Computed values

Crystal, Space group, Theory, Electron work function [eV]
(103)-oriented Mn2CuAl surface, "P4/mmm, no. 123", DFT (r2SCAN), 4.19